Computed values

With PBEsol ΔSCF on r2SCAN+rVV10 geometries, we obtain for a surface Hf atom (bonded to 5 O and F, and to N of the adsorbate; 3.4 Å below the adsorbate-free surface's top heavy atom) beside intact adsorbed SiMe2(NMe2)2 on amorphous HfO2 surface with F at an areal density of 6.7 atoms/nm² (coverage 0.84 per nm²) (remark: its lab check passed, but had no case like this; one small patch, and a learned potential made the glass; the surface is metastable, as it has a lower form; its calibration, in a metal, may not carry over; less sure for a transition metal in a compound) a Hf 4f7/2 binding energy (referenced to the vacuum level of the adsorbate-free surface, calibrated to one measured line) of 21.96 eV.